Sr4ZnCdGe4O2S12 [P-4] by hybrid DFT (HSE06) → cell volume per atom 24 Å^3/atom
In$_{5}$Ga$_{3}$As$_{5}$Sb$_{3}$ [R3m] by DFT (LDA) (remark: doubtful: it includes the strain energy of another functional's geometry) → ΔE$_{f}$ -0.1 eV/atom
Fe$_{5}$Ir$_{4}$ intermetallic [I4/mmm], +2.4% shear deformation between [110] and [001] by DFT (r2SCAN) (remark: not the ground state) → density of states within about 0.2 eV of the Fermi energy 0.909 states/eV per atom, spin polarization near E$_{F}$ -5.54 %, largest on-site spin moment 2.838 μB
rubidium yttrium indium bromide RbYIn$_{2}$Br$_{6}$ [R3], biaxially strained by +1.6% in the (10$\bar{1}$0) plane by SevenNet-l3i5 (machine-learned potential) → strain energy 0.166 meV per atom, mean in-plane stress σ$_{∥}$ (positive = tensile) 0.036 GPa
HfFe6Ir [P4/mmm] by DFT (r2SCAN) → density of states within about 0.2 eV of the Fermi energy 0.507 states/eV per atom, spin polarization near E$_{F}$ -24.04 %, largest on-site spin moment 2.809 μB
rubidium molybdenum fluoride Rb$_{2}$MoF$_{6}$ [P$\bar{3}$m1] by DFT-PBEsol → reflectance at 589 nm 5.982 %, index of refraction n for 589 nm light 1.647, extinction coefficient at 589 nm 0.000, index of refraction n for 193 nm light 1.512, extinction coefficient at 193 nm 0.833
titanium telluride Ti$_{3}$Te$_{4}$ [R$\bar{3}$] by DFT (r2SCAN) → Hill shear modulus 8.52 GPa, Young's modulus (Voigt–Reuss–Hill average) 23.45 GPa, elastic stiffness constant C$_{11}$ 50.17 GPa, elastic stiffness constant C$_{12}$ 17.92 GPa, elastic stiffness constant C$_{13}$ 26.03 GPa, elastic stiffness constant C$_{33}$ 44.98 GPa
LaScO2Se [Cmcm], +1.2% uniaxial strain along [100] by hybrid DFT (HSE06) → calculated energy band gap 3.1 eV
titanium tungsten aluminum carbide TiW$_{2}$AlC$_{2}$ [P6$_{3}$/mmc], (0001) biaxial strain, ε$_{∥}$ = +3%, ε$_{⊥}$ = 0 by SCAN+rVV10 → density of states within about 0.4 eV of the Fermi energy 0.451 states/eV per atom
C$_{4}$H$_{9}$Cl$_{2}$F$_{3}$O$_{3}$PTeSb [P2$_{1}$/c] by r²SCAN+D3(BJ)-ATM (remark: without LO-TO splitting) → highest-frequency Γ mode without LO–TO splitting 3173 cm⁻¹
titanium thallium bromide TiTlBr$_{6}$ [R$\bar{3}$] by SevenNet-l3i5 (machine-learned potential) (remark: without LO-TO splitting) → highest-frequency Γ mode without LO–TO splitting 191 cm⁻¹
CoIr$_{4}$Fe$_{3}$ intermetallic [I4/mmm] by MACE-MPA-0 (machine-learned potential) → Hill shear modulus 132.4 GPa, Young's modulus (Voigt–Reuss–Hill average) 331.1 GPa, highest phonon frequency at q = 0 for the cell used in the calculation 252.7 cm⁻¹, ν$_{H}$ 0.250, longitudinal sound velocity v$_{l}$ (polycrystalline) 5.041 km s⁻¹, polycrystalline transverse sound velocity 2.910 km s⁻¹
Au$_{6}$In$_{5}$Bi intermetallic [R32], under uniaxial strain of +1.5% in the [1$\bar{1}$00] direction by DFT (r2SCAN) → cell parameter a 7.608 Å, cell parameter along the c axis 16.71 Å, mass density 11.84 g/cm³, average nearest-neighbour interatomic distance 2.803 Å, shortest Bi nearest-neighbour distance 2.973 Å, longest Bi bond length in the first coordination shell 2.991 Å
rubidium potassium niobium oxide RbKNb$_{2}$O$_{6}$ [Amm2] by SCAN0 → calculated lowest direct bandgap 5.249 eV
TiCu$_{6}$Al$_{5}$ intermetallic [Cmmm] by DFT (r2SCAN) → mass density 5.925 g/cm³, average nearest-neighbour interatomic distance 2.538 Å, mean distance between the titanium site and the 14 closest atoms 2.768 Å
magnesium orthogermanate (Mg$_{2}$GeO$_{4}$) [I$\bar{4}$2d], biaxially strained by -3% in the (001) plane by hybrid DFT (HSE06) → calculated lowest direct bandgap 5.192 eV, strain energy 8.551 meV per atom, mean in-plane stress σ$_{∥}$ (positive = tensile) -3.466 GPa [experiment: Mg2GeO4 (spinel, Fd-3m): optical gap = 5.1 eV (film, spectroscopic ellipsometry)]
W$_{5}$Al intermetallic [C2/m] by BEEF-vdW → density of states within about 0.2 eV of the Fermi energy 0.558 states/eV per atom
Fe$_{8}$S$_{4}$TeSe$_{3}$ [I4mm] by PBEsol+DMFT → largest screened d-shell local moment in the paramagnetic phase 0.371 μB, instantaneous d-shell moment (maximum over sites) 1.849 μB, quasi-particle mass in units of the bare band mass 1.566
MgTiPt4Ga2 [Amm2], on the lattice of MgScPt4Ga2 by PBEsol+DMFT → calculated energy band gap 0.0 eV
ZrTa2SnSe8 [P2/m], +1% uniaxial strain along [010] by SCAN+rVV10 (remark: doubtful: the cells may differ in a second way, such as a distortion that only some of them made, so their differences needn't come from the stated change) → cell volume per atom 25 Å^3/atom
Sn$_{2}$TeSe$_{6}$ [P$\bar{3}$1m] by HSE06+D3(BJ) (remark: doubtful: it includes the strain energy of another functional's geometry) → ΔE$_{f}$ -0.3 eV/atom
lead cadmium zinc selenide PbCd$_{2}$ZnSe$_{4}$ [Pm] by hybrid DFT (HSE06) (remark: doubtful: it includes the strain energy of another functional's geometry) → ΔE$_{f}$ -0.7 eV/atom
sodium titanium selenide NaTiSe$_{2}$ [C2/c] by DFT-PBEsol (remark: doubtful: it relaxed to a cell whose proportions differ from the given one's by over 8%) → ΔE$_{f}$ -1.1 eV/atom
C$_{20}$H$_{8}$N$_{2}$S$_{4}$ [P2$_{1}$], at 4.5 GPa by r²SCAN+D3(BJ) → average electron effective mass 5.52 m_e